Computed values

Within DD-RSH-CAM, a Co_i center in Al2SbAs (No. 115) (chemically ordered alloy) is found to have a shortest Co–Al bond length, q = +2 of 2.76 Å and a shortest Co–Al bond length, q = +1 of 2.67 Å.